Calculated properties

conversion of 5 gaseous Ti(CH3)Cl3, 3 gaseous SiCl4 and 16 gaseous H2 into solid Ti5Si3, 5 gaseous CH4 and 27 gaseous HCl by ωB97M-V with measured sublimation enthalpies and rev-vdW-DF2's formation energy of the solid (remark: this method missed its lab check) -> reaction enthalpy ΔH at T = 298 K 13.39 eV
H-decorated N_Si near the (001) Si–Si3N4 interface, located in Si, interface 1 at a distance of 4.3 Å by HSE06 (remark: one site in one model; not checked against measurements) -> binding energy referenced to interstitial hydrogen 8.5 Å inside the silicon (positive when bound, Fermi level at the silicon valence band edge) 0.87 eV